Calculated properties

compound  space group  functional  remark  ΔHf [eV per atom]
CoPtNiCuAl₄  I4mm  r2SCAN  -  -0.7
Cd₂HgS₃  P3m1  PET-OMAD-S (machine-learned potential)  -  -0.5
As₄Se₃SBr₄  Cm  r²SCAN+D3(BJ)  -  -0.4
Ta₂Ti₃Pt₃  Cmmm  rVV10  doubtful: it includes the strain energy of another functional's geometry  -0.6